Computed values

HSE06@PBE run on Ta2O5 [Pmm2], +0.75% shear strain between [001] and [100] finished: theoretical band gap = 3.85 eV; vs expt.: unstrained Ta2O5 (phase not stated): band gap = 4.0 eV (approximate)
DFT-HSE06 run on Ga2SbAs [P3m1], P3m1 configuration, 12% heteroatomic pairs (remark: doubtful: the step to a band edge, which was taken from another method's bands, may not hold here) finished: theoretical band gap = 0.00 eV; vs expt.: GaAs0.5Sb0.5 (alloy, F-43m): band gap = 0.81 eV
vdW-DF-cx run on Cu2TlSe2 [I4/mmm] finished: theoretical band gap = 0.00 eV
HSE06@PBE run on SnHf2SiO8 [P-1], -1% (010) biaxial strain finished: theoretical band gap = 4.94 eV
DFT-r2SCAN run on rhombohedral Sb, +2.4% (0001) biaxial strain finished: theoretical band gap = 0.00 eV; vs expt.: unstrained Sb (amorphous): band gap = 0.1 eV
DFT-PBE run on La2ScTiO6 [Pm], on the lattice of La2LuScO6 finished: theoretical band gap = 0.00 eV
DFT-HSE06 run on Pb2STe [R-3m] finished: theoretical band gap = 0.79 eV
GW (G₀W₀@PBE) run on GaScN2 [P3m1], +3% (11-20) biaxial strain finished: theoretical band gap = 2.65 eV